Formula  Space group  System  Theory  Result
In4Ga4PSb7  No. 6  neutral Sb monovacancy (VSb) (site 3 of 7), 32 atoms per supercell, pure elements as reference  DFT (PBEsol)  E_form 1.9 eV
RbAlO2 (rubidium aluminate)  No. 122  -  HSE06 hybrid DFT  computed Eg 5.6 eV
(1 0 0) TiMo2Ga2 surface  No. 127  film 16.7 angstroms in thickness  r²SCAN+SOC  computed Eg 0.0 eV
(1 1 0) Ba2HgAsBi surface  No. 36  film 9.2 angstroms in thickness  DFT-LDA  CBM depth below vacuum 2.3 eV
(0 1 0) Ca3Co4Ga2 surface  No. 12  film 4.1 angstroms in thickness  DFT (PBEsol)  ⟨dNN⟩ 2.522 Å; slab thickness between the outermost nuclei 3.013 Å; smallest interatomic separation 2.282 Å
(0 1 0) Ge2Si5C surface  No. 8  film 7.3 angstroms in thickness  PET-OMat-S (machine-learned potential)  specific surface energy 0.9 J/m^2
(1 1 0) YAgCu surface  No. 107  film 10.0 angstroms in thickness  r2SCAN meta-GGA  ⟨dNN⟩ 2.776 Å; slab thickness between the outermost nuclei 7.849 Å; smallest interatomic separation 2.719 Å
ordered Sn0.125Ge0.875  No. 146  -  r²SCAN+SOC  density of states N(E) averaged over approximately EF ± 0.4 eV 0.202 states/eV per atom
LaCo4Al  P-6m2  Zn substituting for Al, 1 in 6  DFT (PBEsol)  density of states N(E) averaged over approximately EF ± 0.4 eV 1.183 states/eV per atom; spin polarization around the Fermi energy -54.83 %; net spin magnetic moment per cell 24.08 μ_B; largest atomic spin magnetic moment 1.397 μ_B
(10-10) LaY2In6 surface  No. 191  film 22.1 angstroms in thickness  HSE06 hybrid DFT  workfunction 4.1 eV
AgPt3Au4Al8  P1  -  r2SCAN meta-GGA  ΔHf -0.6 eV/atom
LaPt  -  (110) film, about 13 Å thick, with Gd for the outermost La  PBEsol+U  magnetic moment 1.2 μ_B/atom